Simulation summary

crystal & system & theory & remark & Ta 4f7/2 BE shift from the substrate signal [eV] & Ta 4f7/2 BE shift from the substrate line (initial-state part only) [eV] & Ta 4f7/2 final-state shift vs. the substrate line [eV] \\
\hline
bare θ-TaN(0001), ending in Ta & surface Ta atom (bonded to H and 3 N; level with the adsorbate-free surface's top heavy atom) beside reacted acetic acid (split into C2H3O (on Ta), O (on Ta) and H (on Ta)), coverage 1.12 per nm² & r2SCAN ΔSCF on r2SCAN+rVV10 geometries & its lab check passed, but had no case like this; the surface is metastable, as it has a lower form; other products may be lower & -0.80 & -0.37 & -0.43 \\